Simulation summary

clean W(110), TaCl5 adsorbed on a full inhibitor layer of butanethiol (bound by BuSH → C4H9S* + ½ H2; 6.1 per nm²), less one molecule per cell,, 1.48 nm² cell / r²SCAN+rVV10 (remark: not checked against measurements; it binds more strongly between the inhibitors; the adsorbed precursor is ionized, so this holds only at about one per cell; the reference layer relaxed to a lower form) / molecular adsorption energy (negative if bound): -1.00 eV
clean TiN(100), Mo(CO)6 adsorbed on a full inhibitor layer of pivalic acid (bound by tBuCOOH → C5H9O2* + ½ H2; 3.9 per nm²), less one molecule per cell,, 1.78 nm² cell / optB88-vdW//r²SCAN+rVV10 (remark: not checked against measurements; its electronic state is in doubt) / molecular adsorption energy (negative if bound): -0.55 eV
clean, unfunctionalized surface of amorphous HfO2, tetrakis(dimethylamido)hafnium adsorbed on a full inhibitor layer of aniline (bound by aniline → C6H6N* + H*; 1.7 per nm²), less one molecule per cell,, 1.19 nm² cell / HSE06-D3(BJ)//r²SCAN+rVV10 (remark: not checked against measurements; one patch of a glass that a learned potential made; the reference layer relaxed to a lower form) / molecular adsorption energy (negative if bound): -3.33 eV
amorphous SiO2 surface with an OH density of 4.1 nm⁻², H2 adsorbed on a full inhibitor layer of CF3COOH (bound by CF3COOH + OH* → C2O2F3* + H2O; 3.4 per nm²), 1.45 nm² cell / rev-vdW-DF2//r²SCAN+rVV10 (remark: r2SCAN+rVV10 missed its lab check on layers' densities and losses; one patch of a glass that a learned potential made; the slab has a lower form) / molecular adsorption energy (negative if bound): -0.11 eV